Calculated properties

- an O vacancy near the interface of orthorhombic Hf0.5Zr0.5O2(100) on amorphous Al2O3, 0.1 Å into the amorphous Al2O3 from interface 2, at a site bonded to 2 Al + 1 Hf + 1 Zr, Fermi level at the VBM of orthorhombic Hf0.5Zr0.5O2, against O2 molecules: r²SCAN (remark: one site in one model; a lower structure may be missing; not checked against measurements) formation energy (charge +2) -0.91 eV
- C vacancy near the interface of SiO2 on the polar faces of 4H-SiC (model 3), 0.7 Å into the 4H-SiC from interface 2, the C face, (000-1), of 4H-SiC against SiO2, at a site bonded to 4 Si, Fermi level at the VBM of 4H-SiC, against graphite: HISS (remark: one site in one model; the defect moves or rebonds away from this site; includes a wider rearrangement of the stack; not checked against measurements) formation energy (charge 0) 2.35 eV